Compound; Symmetry; System; Method; Theoretical band gap [eV]; experiment
Bi2OSF2; Pmc21; (110) surface, 10.3 Å film; HSE06; 3.34; -
ZnGeWO6; P-31c; -; r²SCAN; 2.78; -
Mn2CoAl2B2; Cmmm; (100)-oriented surface, film thickness 7.1 Å; HSE12s; 0.00; -
Pd5Au2Sb; I4/mmm; -; HSE06; 0.00; -
Y2MnFe3Ge4; C222; -; PBEsol; 0.00; -
ScAsTe; Pnma; (010)-oriented surface, film thickness 5.8 Å; r2SCAN+SOC; 0.00; -
HgZnS2; Pmc21; -; GW (G0W0@PBE); 1.34; -
ZrCl2I2; C2/c; -; HSE06+D3; 3.26; -
CaYPd4Al2; P-6m2; (11-20)-oriented surface, film thickness 10.8 Å; r²SCAN; 0.00; -
4H-Ag; P63/mmc; (11-20) surface, 8.6 Å film; r2SCAN+D3(BJ); 0.00; bulk Ag (Fm-3m): band gap = 0 eV (a metal, no gap)
MgCd2ZnTe2S2; Cmm2; -; TASK; 2.19; -
Sc2Ir3Ga; P-3m1; (10-10)-oriented surface, film thickness 11.5 Å; HSE06; 0.00; -